Formula  Symmetry  System  Theory  Remark  Result
vapor-phase elimination of atomic F from CF2Br2 to give CFBr2  -  -  r2SCAN-D4//ωB97X-D3(BJ)  not checked against measurements  bond dissociation energy at 0 K 4.71 eV
gaseous CF3CH=CHF  -  name: (E)-1,3,3,3-tetrafluoropropene  CCSD(T)//ωB97X-D3(BJ)  -  vertical ionization energy 11.40 eV; adiabatic ionization energy 10.91 eV
H2(ad) → 2 H(ad) on Ir(111) (EtCp precoverage: 2.5 nm⁻²)  -  1.61 nm² cell  rev-vdW-DF2  this method missed its lab check on clean surfaces' barriers; the saddle is mainly another motion than the bond's breaking  reverse activation barrier from the separately adsorbed products 1.19 eV; energy of the transition state relative to the gas-phase reactant 0.34 eV
diamond cubic Si  Fd-3m  interstitial Tc, charge -1, spin 1, about Td symmetry, nucleus: Si with 4 Si at 2.31 to 2.38 Å and 1 Tc at 2.46 Å, 2.46 Å from the atom with the most spin, mean of 4 alike  HSE  sensitive to the k-mesh; the isotropic part lacks core polarization  principal ²⁹Si hyperfine value (smallest in size) 3.07 MHz; principal ²⁹Si hyperfine value (middle in size) -10.1 MHz; principal ²⁹Si hyperfine value (largest in size) -10.1 MHz
P42/nmc tetragonal ZrO2, Al on 6.25% of cation sites, compensating O vacancies on 1.56% of O sites  -  clamped to the polar phase's (001) plane at -1% biaxial strain, in its own lowest orientation, one quasi-random Zr30Al2O63 cell  HSE06 on r2SCAN+rVV10 geometries  not checked against measurements  highest filled level relative to the polar Pca21 film's (aligned at the anions) -0.18 eV; lowest empty level relative to the polar Pca21 film's (aligned at the anions) 0.08 eV
zinc blende ZnO with Sr on 8.33% of the cation sites  -  stress-free, one quasi-random Zn44Sr4O48 cell  r²SCAN  not checked against measurements  lattice constant a 4.622 Å
slab model of the tetragonal Hf0.5Zr0.5O2 (101) surface (P42/nmc, free-standing, 6 cation layers)  -  indexed on a 3.6 × 3.6 × 5.2 Å cell, Hf and Zr in alternate planes, bare, doped with 1 Si for Hf per 45 Å² cell, dopants in the middle layers  r2SCAN+rVV10  not checked against measurements  solution energy (taking up α-cristobalite and giving off monoclinic HfO2) 0.725 eV per Si; magnitude of the change on doping in the vacuum-level step 0.08 eV
step Co(CH3CH(CH3)NCHCHNC(CH3)CH3)* → Co* + CH3CH(CH3)NCHCHNC(CH3)CH3* on the Al/Co-terminated CoAl(110) surface  -  -  harmonic transition-state theory on RPBE//rev-vdW-DF2  may include the slab's own magnetism; the program warned about an electronic state; the saddle has no imaginary mode on a rigid slab  log10 of the backward rate constant in s⁻¹ (300 °C, per site at unit coverages) 2.6
gallium phosphide  P6_3mc  (11-20) PSF, with a shift of 1/2[1-101], repeated every 31 Å  TASK on r2SCAN geometries  not checked against measurements  calculated band gap narrowing 0.146 eV; valence band edge relative to the perfect crystal's 0.056 eV; conduction band edge relative to the perfect crystal's -0.090 eV
the gas-phase dissociative electron attachment e⁻ + GaMe(SMe) → Ga(SMe)⁻ + CH3  -  -  r2SCAN-D4//ωB97X-D3(BJ)  not checked against measurements  thermochemical threshold energy at 0 K 0.75 eV
reaction Al(CH3CH(CH2)CH3)(N(CH3)2)* → Al(N(CH3)2)* + CH3CH(CH2)CH3* on Al/Sc-terminated Al3Sc(111)  -  -  RPBE//rev-vdW-DF2  this method puts whole depositions too far uphill  reaction energy (each species adsorbed separately) 0.42 eV
reaction Al(C2H5)(Cp)* → Al(Cp)* + C2H5* on Al/Rh-terminated RhAl(110)  -  -  rev-vdW-DF2  this method puts whole depositions too far uphill  reaction energy (each species adsorbed separately) 0.26 eV